Calculated properties

zinc-blende SiGe (space group F-43m), Cu on Si's site, an ordered alloy, net spin 0 μB at charge -1 and 1 μB at charge -2 | DD-r2SCAN (remark: the spin is unsure; such values missed their lab check) | emission linewidth at 0 K for electron capture by the -1 charge state: 0.08 eV | PL FWHM (0 K, hole capture, initial charge -2): 0.07 eV
diamond-cubic Ge, (N_{Ge} + Sn_{Ge}) complex, net spin 0 μB at charge +1 and 1 μB at charge 0 | r2SCAN meta-GGA (remark: depends on the cell's size; such values missed their lab check) | emission linewidth at 0 K for electron capture by the +1 charge state: 0.05 eV | PL FWHM (0 K, hole capture, initial charge 0): 0.05 eV
wurtzite GaN (space group P63mc), Al on Ga's site next to interstitial H, net spin 1 μB at charge 0 and 0 μB at charge -1 | HSE06 hybrid DFT (remark: one charge is never the lowest (negative U); the pair isn't bound at some charges; such values missed their lab check) | PL FWHM (0 K, hole capture, initial charge -1): 0.47 eV
alpha-Al2O3 (space group R-3c), Y on Al's site next to a vacancy of O, net spin 0 μB at charge +2 and 1 μB at charge +1, in a metastable form at charge +2 | HSE06 hybrid DFT (remark: such values missed their lab check) | emission linewidth at 0 K for electron capture by the +2 charge state: 0.73 eV | PL FWHM (0 K, hole capture, initial charge +1): 0.73 eV
anatase (TiO₂), Ni_{Ti}, net spin 0 μB at charge 0 and 1 μB at charge -1 | r2SCAN meta-GGA (remark: the same atoms are lower as another defect; such values missed their lab check) | emission linewidth at 0 K for electron capture by the 0 charge state: 0.55 eV
cubic Y2O3 (space group Ia-3), Ti on Y's site, on the Y site with 6 O neighbours at a mean 2.28 Å, net spin 0 μB at charge +1 and 1 μB at charge 0 | DD-r2SCAN (remark: such values missed their lab check) | emission linewidth at 0 K for electron capture by the +1 charge state: 0.68 eV
Si₂N₂O (space group Cmc2₁), Sb_{Si}, net spin 1 μB at charge 0 and 0 μB at charge -1 | DD-r2SCAN (remark: such values missed their lab check) | emission linewidth at 0 K for electron capture by the 0 charge state: 0.61 eV | PL FWHM (0 K, hole capture, initial charge -1): 0.59 eV
bixbyite In₂O₃ (space group Ia-3), (N_{O} + Vac_{O}) complex, net spin 1 μB at charge +2 and 0 μB at charge +1, in a metastable form at charge +2 | HISS (remark: one charge is never the lowest (negative U); such values missed their lab check) | emission linewidth at 0 K for electron capture by the +2 charge state: 0.46 eV
diamond cubic Si (space group Fd-3m), (Zn_{Si} + Fᵢ) complex, net spin 1 μB at charge 0 and 0 μB at charge -1 | HISS (remark: such values missed their lab check) | emission linewidth at 0 K for electron capture by the 0 charge state: 0.18 eV | PL FWHM (0 K, hole capture, initial charge -1): 0.14 eV
quartz (SiO₂) (space group P3₂21), (Zr_{Si} + Vac_{O}) complex, net spin 1 μB at charge +1 and 0 μB at charge 0 | DD-r2SCAN (remark: one charge is never the lowest (negative U); such values missed their lab check) | emission linewidth at 0 K for electron capture by the +1 charge state: 0.71 eV | PL FWHM (0 K, hole capture, initial charge 0): 0.70 eV
3C-SiC, Ag_{Si}, net spin 2 μB at charge -1 and 1 μB at charge -2 | HISS (remark: the spin is unsure; such values missed their lab check) | PL FWHM (0 K, hole capture, initial charge -2): 0.34 eV
zinc-blende GaAs, Zr_{Ga}, net spin 0 μB at charge +1 and 1 μB at charge 0 | r2SCAN meta-GGA (remark: such values missed their lab check) | PL FWHM (0 K, hole capture, initial charge 0): 0.10 eV
beta-Ga2O3 (space group C2/m), S on O's site, on the O site with 3 Ga neighbours at a mean 1.91 Å, net spin 1 μB at charge +1 and 0 μB at charge 0 | HISS (remark: one charge is never the lowest (negative U); such values missed their lab check) | emission linewidth at 0 K for electron capture by the +1 charge state: 0.52 eV
A-La₂O₃, Ge_{La}, net spin 1 μB at charge -2 and 0 μB at charge -3 | r2SCAN meta-GGA (remark: one charge is never the lowest (negative U); it has rearranged away from the named sites; the host also self-traps holes; such values missed their lab check) | PL FWHM (0 K, hole capture, initial charge -3): 0.40 eV
HfZrO4 (space group Pc), N on O's site, on the O site with 2 Hf + 1 Zr neighbours at a mean 2.11 Å, net spin 1 μB at charge 0 and 0 μB at charge -1, in a metastable form at charge -1 | HSE06 hybrid DFT (remark: one charge is never the lowest (negative U); such values missed their lab check) | emission linewidth at 0 K for electron capture by the 0 charge state: 0.54 eV
monoclinic HfO₂ (space group P2₁/c), Niᵢ, net spin 1 μB at charge -1 and 0 μB at charge -2 | r2SCAN meta-GGA (remark: one charge is never the lowest (negative U); one vibration describes it poorly; the host also self-traps holes; such values missed their lab check) | PL FWHM (0 K, hole capture, initial charge -2): 0.44 eV